Computed values

| Compound | Space group | Case | Theory | Remark | Result |
|---|---|---|---|---|---|
| Mg2GeSiN4 | Pmn21 | Al on Si's site | r2SCAN with HSE06 band edges | further charges may be stable | (0/-) charge transition level above the VBM 1.02 eV; (0/-) charge transition level below the CBM 2.95 eV |
| rutile tin dioxide | - | F_{O}–N_{O} center | PBE0 | - | (+/0) charge transition level above the VBM 2.28 eV |